- alpha-quartz germanium(IV) oxide, Mn on the Ge site (Mn$_{\mathrm{Ge}}$), 1 in 9: r2SCAN+rVV10 substitution energy 1.1 eV
- Sc$_{5}$Ru$_{4}$Au(101) (space group P4/mmm, No. 123), 9.4 Å film: DFT-PBEsol surface energy 2.3 J/m2
- TiRu$_{6}$Si$_{5}$(010) (space group Cmmm, No. 65), 12.4 Å film: DFT (r2SCAN) work function 4.9 eV
- Sr$_{2}$Cu$_{3}$S$_{3}$O$_{2}$ (space group Imm2, No. 44): MACE-MPA-0 (machine-learned potential) (remark: doubtful: the cell and its end members may not have kept one structure) energy of mixing from Sr2Cu3O5 and Sr2Cu3S5 in the Immm structure 111.8 meV/atom
- ordered Mg$_{0.2}$Cd$_{0.8}$S (space group I-4, No. 82): DFT-PBEsol calculated widest gap near the Fermi level 1.442 eV, calculated gap between filled and empty levels 1.442 eV
- AgSn$_{5}$ (space group Fmmm, No. 69), In on the Ag site (In$_{\mathrm{Ag}}$), 1 in 4: DFT (LDA) density of states within about 0.4 eV of the Fermi level 0.486 states/eV per atom
- PdCu$_{3}$ (space group P6$_{3}$/mmc, No. 194): r2SCAN+rVV10 density of states within about 0.4 eV of the Fermi level 0.322 states/eV per atom
- BaOsBiO$_{6}$ (space group P312, No. 149): DFT-PBEsol density of states within about 0.4 eV of the Fermi level 0.403 states/eV per atom, spin polarisation near the Fermi level 37.68 %, largest spin moment on one atom 0.513 μB
- ScPd$_{6}$Ga$_{2}$(100) (space group C2/m, No. 12), 7.6 Å film: hybrid DFT (HSE06) density of states within about 0.2 eV of the Fermi level 0.396 states/eV per atom
- SrFeO2Cl (space group C2/m), (110) surface, 10.8 Å film: DFT (LDA) (remark: not the ground state; doubtful: it includes the strain energy of another functional's geometry) surface energy 0.9 J/m2
- ZnGeN2 (space group I-42d), (110) surface, 4.8 Å film: SOGGA (remark: doubtful: it includes the strain energy of another functional's geometry) surface energy 1.9 J/m2
- In$_{7}$GaP$_{4}$As$_{4}$ (space group Pmm2, No. 25): CAM-B3LYP calculated widest gap near the Fermi level 3.428 eV, calculated gap between filled and empty levels 3.428 eV
- In8Te2Se3S3 (space group Cm), sheet, 2 layers: r2SCAN+D3(BJ)-ATM (remark: doubtful) electron affinity 4.2 eV
- ZrV$_{4}$Ru$_{5}$ (space group P4/mmm, No. 123), neutral antisite Zr on the Ru sublattice (Zr$_{\mathrm{Ru}}$) (14-fold site), 40-atom cell: hybrid DFT (HSE06) density of states within about 0.4 eV of the Fermi level 0.672 states/eV per atom
- Mg3HgTeSe3 (space group R3m): hybrid DFT (HSE06) elastic Debye temperature 204.1 K
- InGaTe$_{3}$ (space group Cmc2$_{1}$, No. 36): BEEF-vdW formation energy -0.3 eV/atom